1. gas-phase reaction BMe2Et → BMeEt + Me: PBE0-D3(BJ) (remark: not checked against measurements) bond dissociation enthalpy at 298 K 420.6 kJ/mol, reaction entropy at 298 K and 1 bar 168 J/(mol K)
2. gas-phase reaction InBr → In + Br: ωB97M(2)//PBE0-D3(BJ) (remark: not checked against measurements; spin-orbit coupling is treated only roughly) bond dissociation enthalpy at 298 K 373.7 kJ/mol
3. gas-phase reaction AlCl2(acac) → AlCl(acac) + Cl, acac: acetylacetonato: r2SCAN-D4//PBE0-D3(BJ) (remark: not checked against measurements) bond dissociation enthalpy at 298 K 518.3 kJ/mol
4. gas-phase reaction CuCl(NH3) → CuCl + NH3: r2SCAN-D4//PBE0-D3(BJ) (remark: this method missed its lab check) bond dissociation enthalpy at 298 K 191.6 kJ/mol
5. gas-phase reaction LaCl3(OH2) → LaCl3 + H2O: r2SCAN-D4//PBE0-D3(BJ) (remark: not checked against measurements) bond dissociation enthalpy at 298 K 92.0 kJ/mol
6. gas-phase reaction LaCp2I → LaCp2 + I: CCSD(T)//PBE0-D3(BJ) (remark: not checked against measurements; a large T1 diagnostic) bond dissociation enthalpy at 298 K 402.0 kJ/mol
7. gas-phase reaction InF3(thf) → InF3 + THF, thf: tetrahydrofuran: ωB97M-V//PBE0-D3(BJ) (remark: this method missed its lab check) bond dissociation enthalpy at 298 K 126.8 kJ/mol, Gibbs energy of reaction at 298 K and 1 bar 82 kJ/mol, Gibbs energy of reaction at 500 K and 1 bar 51 kJ/mol, Gibbs energy of reaction at 700 K and 1 bar 20 kJ/mol
8. gas-phase reaction Mo(NEt2)4 → Mo(NEt2)3 + NEt2: ωB97M(2)//PBE0-D3(BJ) (remark: not checked against measurements) bond dissociation enthalpy at 298 K 295.9 kJ/mol
9. gas-phase reaction Ni(PF3)3 → Ni(PF3)2 + PF3: r2SCAN-D4//PBE0-D3(BJ) (remark: this method missed its lab check) bond dissociation enthalpy at 298 K 168.8 kJ/mol
10. gas-phase reaction Ge(iPrCp)2 → Ge(iPrCp) + iPrCp: PBE0-D3(BJ) (remark: not checked against measurements) bond dissociation enthalpy at 298 K 263.0 kJ/mol, reaction entropy at 298 K and 1 bar 218 J/(mol K)
11. the gas-phase reaction Pd(nacnac)2 → Pd(nacnac) + nacnac, nacnac: N,N'-dimethyl-2,4-pentanediiminato: ωB97M(2)//PBE0-D3(BJ) (remark: not checked against measurements) bond dissociation enthalpy at 298 K 335.2 kJ/mol
12. the gas-phase reaction Cr(CO)5 → Cr(CO)4 + CO: PBE0-D3(BJ) (remark: this method missed its lab check) bond dissociation enthalpy at 298 K 173.8 kJ/mol, reaction entropy at 298 K and 1 bar 159 J/(mol K)
13. gas-phase reaction InMe2(Me-amd) → InMe2 + Me-amd, Me-amd: N,N'-dimethylacetamidinato: PBE0-D3(BJ) (remark: not checked against measurements) bond dissociation enthalpy at 298 K 337.3 kJ/mol, reaction entropy at 298 K and 1 bar 189 J/(mol K)
14. gas-phase reaction CdCl2 → CdCl + Cl: ωB97M(2)//PBE0-D3(BJ) bond dissociation enthalpy at 298 K 378.9 kJ/mol
15. gas-phase reaction Hf(MeCp)2Me(OMe) → Hf(MeCp)2(OMe) + Me: r2SCAN-D4//PBE0-D3(BJ) (remark: not checked against measurements) bond dissociation enthalpy at 298 K 252.0 kJ/mol
16. gas-phase reaction InMe3(NH2Me) → InMe3 + MeNH2: ωB97M-V//PBE0-D3(BJ) (remark: this method missed its lab check) bond dissociation enthalpy at 298 K 71.7 kJ/mol, Gibbs energy of reaction at 298 K and 1 bar 27 kJ/mol, Gibbs energy of reaction at 500 K and 1 bar -5 kJ/mol, Gibbs energy of reaction at 700 K and 1 bar -36 kJ/mol
17. gas-phase reaction Sb(SiMe3)3 → Sb(SiMe3)2 + SiMe3: ωB97M-V//PBE0-D3(BJ) bond dissociation enthalpy at 298 K 272.9 kJ/mol, Gibbs energy of reaction at 298 K and 1 bar 212 kJ/mol, Gibbs energy of reaction at 500 K and 1 bar 169 kJ/mol, Gibbs energy of reaction at 700 K and 1 bar 127 kJ/mol
18. gas-phase reaction Zr(NH2)2(NMe2)2 → Zr(NH2)2(NMe2) + NMe2: r2SCAN-D4//PBE0-D3(BJ) (remark: not checked against measurements) bond dissociation enthalpy at 298 K 335.8 kJ/mol
19. the gas-phase reaction ZrCp(NH2)3 → ZrCp(NH2)2 + NH2: PBE0-D3(BJ) (remark: not checked against measurements) bond dissociation enthalpy at 298 K 382.2 kJ/mol, reaction entropy at 298 K and 1 bar 171 J/(mol K)
20. the gas-phase reaction SbCl2(SH) → SbCl2 + SH: ωB97M(2)//PBE0-D3(BJ) (remark: not checked against measurements) bond dissociation enthalpy at 298 K 256.0 kJ/mol
21. gas-phase reaction As(NEt2)3 → As(NEt2)2 + NEt2: ωB97M-V//PBE0-D3(BJ) (remark: not checked against measurements) bond dissociation enthalpy at 298 K 230.5 kJ/mol, Gibbs energy of reaction at 298 K and 1 bar 164 kJ/mol, Gibbs energy of reaction at 500 K and 1 bar 119 kJ/mol, Gibbs energy of reaction at 700 K and 1 bar 75 kJ/mol
22. gas-phase reaction ZnMe(NEt2) → ZnMe + NEt2: CCSD(T)//PBE0-D3(BJ) (remark: not checked against measurements) bond dissociation enthalpy at 298 K 321.4 kJ/mol
23. gas-phase reaction NbCl5(PH3) → NbCl5 + PH3: ωB97M(2)//PBE0-D3(BJ) (remark: not checked against measurements) bond dissociation enthalpy at 298 K 59.7 kJ/mol
24. gas-phase reaction GaH2Et → GaHEt + H: ωB97M(2)//PBE0-D3(BJ) (remark: not checked against measurements) bond dissociation enthalpy at 298 K 337.7 kJ/mol